Ag substituting for Cu in YPtCu4 (space group F-43m) (1 in 16) was studied in TPSS, where its density of states within about 0.4 eV of the Fermi energy equals 0.480 states/eV per atom. Cu2AsBr (space group P3m1) was studied in PBEsol, where its average volume per atom equals 20 Å^3/atom. Within revPBE+D3(BJ), the SnGe3(11-20) surface (space group R3m, no. 160) (film thickness: 8.5 Å, termination: H) is found to have an electron affinity of 3.7 eV. Within r2SCAN+D3(BJ)-ATM, the Na2LiRh3O6(010) surface (space group C2/m, no. 12) (4.7 Å thick film) is found to have a workfunction of 3.6 eV. Within HSEsol, ilmenite-type MgTiO3 is found to have a calculated smallest direct gap of 5.232 eV. Measurements on it find a band gap of 3.7 eV (geikielite). A 2D sheet of HfZr2SnSe8 (space group C2/m, no. 12) (number of layers: 2) was studied in r2SCAN+rVV10, where its cleavage energy equals 0.3 J/m². the cotunnite SrF2(001) surface (7.4 Å thick film) was studied in LDA, where its ionization energy equals 7.3 eV. When SrF2 (Fm-3m) is measured, the ionisation energy is 10.96 eV (printed as work function, Fermi energy plus half the gap). YAlInN3 (space group P3m1) was studied in PBEsol, where its formation energy from the elements equals -0.8 eV per atom. lacunar spinel GaTa4Se8 was studied in MACE-MPA-0 (machine-learned potential), where its formation energy from the elements equals -0.8 eV per atom. Within AM05, the (010) surface of Ta2O5 (space group Cmmm) (19.4 Å film) (remark: doubtful: it includes the strain energy of another functional's geometry) is found to have a surface energy σ of 0.6 J/m². Within LDA, InGaAl2O6 (space group Cm, no. 8) is found to have an electron band mass of 0.30 m0. Within PBEsol+D3(BJ), the corundum-type In2O3(0001) surface (space group R-3c, no. 167) (7.4 Å thick film) (remark: doubtful: it includes the strain energy of another functional's geometry) is found to have a surface energy σ of 1.5 J/m². zinc-blende SiGe (space group F-43m, no. 216) was studied in HSE06, where its calculated largest Eg near the Fermi energy equals 1.276 eV and its calculated gap between the highest occupied and lowest unoccupied levels equals 1.276 eV. In experiments on Si0.5Ge0.5 (alloy, amorphous), the optical gap is 1.45 eV (film, hydrogenated a-Si,Ge:H, about 50 at.% Ge, glow discharge, Tauc plot). Sn2S3Se (space group R-3m) was studied in PBE, where its G_VRH equals 23.22 GPa, its VRH-averaged elastic modulus E equals 57.13 GPa, its elastic constant C11 equals 68.60 GPa, its elastic constant C12 equals 19.08 GPa, its elastic constant C13 equals 16.41 GPa and its elastic constant C33 equals 76.75 GPa. the orthorhombic ZnGeN2(100) surface (8.2 Å thick film) was studied in PBEsol, where its surface energy σ equals 1.8 J/m². The (100) surface of PtAu5 (space group C2/m) (21.2 Å film) was studied in WC, where its density of states within about 0.2 eV of the Fermi energy equals 0.377 states/eV per atom.